amorphous SiO2 with 4.1×10¹⁴ OH/cm², reaction O-H* + MoCl5 → O-MoCl4* + HCl at a full inhibitor layer of bis(dimethylamino)dimethylsilane (bound by SiMe2(NMe2)2 + H* → SiC4H12N* + C2H7N; 2.1 per nm²), less one molecule per cell,, 1.45 nm² surface unit cell, gas-phase pressure of 10 Pa
functional: transition-state theory on rev-vdW-DF2//r2SCAN+rVV10
remark: not checked against measurements; one patch of a glass that a learned potential made; the reference layer relaxed to a lower form; the slab has a lower form; with estimated vibrations
log10 of the net rate per site in s⁻¹ at 250 °C, ignoring competing reactions: -2.8
log10 of the net rate per site in s⁻¹ at 400 °C, ignoring competing reactions: -2.3
log10 of the net rate per site in s⁻¹ at 550 °C, ignoring competing reactions: -2.0

clean Ru(0001), reaction Hf(NEtMe)4 → C12H31HfN4* + H* (by C-H scission; Hf(NEtMe)4 = tetrakis(ethylmethylamido)hafnium) at a full inhibitor layer of aniline (bound by aniline → C6H6N* + ½ H2; 1.9 per nm²), 1.57 nm² surface unit cell, gas-phase pressure of 10 Pa
functional: transition-state theory on optB88-vdW//r2SCAN+rVV10
remark: not checked against measurements; assumes that the H is carried off; with estimated vibrations
log10 of the net rate per site in s⁻¹ at 150 °C, ignoring competing reactions: -1.0
log10 of the net rate per site in s⁻¹ at 250 °C, ignoring competing reactions: -2.1
log10 of the net rate per site in s⁻¹ at 350 °C, ignoring competing reactions: -2.9

NH2/NH-terminated amorphous Si3N4 (4.3 NH2/nm², 4.3 NH/nm²), reaction [C2H3O2]* + Hf(MeCp)2Me(OMe) → Me* + [C2H3O2]Hf(MeCp)2(OMe) (Hf(MeCp)2Me(OMe) = methoxo(methyl)bis(methylcyclopentadienyl)hafnium) at a full inhibitor layer of acetic acid (bound by AcOH + NH2* → C2H3O2* + NH3; 4.3 per nm²), 1.16 nm² surface unit cell, gas-phase pressure of 10 Pa
functional: transition-state theory on ωB97M-V//r2SCAN+rVV10
remark: not checked against measurements; an unconfirmed saddle; its edge-sharing tetrahedra may be unusually reactive; one patch of a glass that a learned potential made; the separated products may be too high; the slab has a lower form; with estimated vibrations
log10 of the net rate per site in s⁻¹ at 150 °C, ignoring competing reactions: -26.8
log10 of the net rate per site in s⁻¹ at 250 °C, ignoring competing reactions: -22.6
log10 of the net rate per site in s⁻¹ at 350 °C, ignoring competing reactions: -19.8

amorphous Al2O3 with 7.2 OH per nm², reaction triazole* → triazole at a full inhibitor layer of 1,2,4-triazole (bound by triazole + OH* → C2H2N3* + H2O; 2.7 per nm²), 1.11 nm² cell
functional: transition-state theory on optB88-vdW//r2SCAN+rVV10
remark: r2SCAN+rVV10 missed its lab check on layers' densities and losses; one patch of a glass that a learned potential made; the saddle may be that of another motion; the slab has a lower form
log10 of the net rate per site in s⁻¹ at 150 °C, ignoring competing reactions: -4.3
log10 of the net rate per site in s⁻¹ at 250 °C, ignoring competing reactions: 0.0
log10 of the net rate per site in s⁻¹ at 350 °C, ignoring competing reactions: 2.8
log10 of the net rate per site in s⁻¹ at 450 °C, ignoring competing reactions: 4.9

clean W(110), reaction Mo(NMe2)4 → Mo(NMe2)3* + NMe2* (Mo(NMe2)4 = tetrakis(dimethylamido)molybdenum) at a full inhibitor layer of butanethiol (bound by BuSH → C4H9* + S* + ½ H2; 2.7 per nm²), 1.48 nm² surface unit cell, gas-phase pressure of 10 Pa
functional: transition-state theory on optB88-vdW//r2SCAN+rVV10
remark: not checked against measurements; an unconfirmed saddle; the inhibitors move aside, over an unknown barrier; the product can fall back, so it assumes a further step that takes 1 s; with estimated vibrations
log10 of the net rate per site in s⁻¹ at 150 °C, ignoring competing reactions: -9.4
log10 of the net rate per site in s⁻¹ at 250 °C, ignoring competing reactions: -9.4
log10 of the net rate per site in s⁻¹ at 350 °C, ignoring competing reactions: -10.7

amorphous HfO2 with 6.7 OH per nm², reaction C11H19O2* + H* → Hthd at a full inhibitor layer of 2,2,6,6-tetramethyl-3,5-heptanedione (enol) (bound by Hthd + OH* → C11H19O2* + H2O; 1.7 per nm²), 1.19 nm² cell
functional: transition-state theory on HSE06-D3(BJ)//r2SCAN+rVV10
remark: r2SCAN+rVV10 missed its lab check on layers' densities and losses; one patch of a glass that a learned potential made
log10 of the net rate per site in s⁻¹ at 150 °C, ignoring competing reactions: -3.4
log10 of the net rate per site in s⁻¹ at 250 °C, ignoring competing reactions: 0.5
log10 of the net rate per site in s⁻¹ at 350 °C, ignoring competing reactions: 2.6
log10 of the net rate per site in s⁻¹ at 450 °C, ignoring competing reactions: 4.1

clean Mo(110), reaction [CH3O3S]* + MoCl5 → Cl* + [CH3O3S]MoCl4* at a full inhibitor layer of methanesulfonic acid (bound by MeSO3H → CH3SO3* + ½ H2; 5.9 per nm²), less one molecule per cell,, 1.54 nm² surface unit cell, gas-phase pressure of 10 Pa
functional: transition-state theory on r2SCAN+rVV10
remark: not checked against measurements; each molecule is taken to wait as the bound ion; from a constrained structure, not a true saddle; the adsorbed precursor is ionized, so this holds only at about one per cell; the product can fall back, so it assumes a further step that takes 1 s; the reference layer relaxed to a lower form; the top may be a constrained point on the way into the layer; with estimated vibrations
log10 of the net rate per site in s⁻¹ at 250 °C, ignoring competing reactions: -10.2
log10 of the net rate per site in s⁻¹ at 400 °C, ignoring competing reactions: -8.2
log10 of the net rate per site in s⁻¹ at 550 °C, ignoring competing reactions: -6.9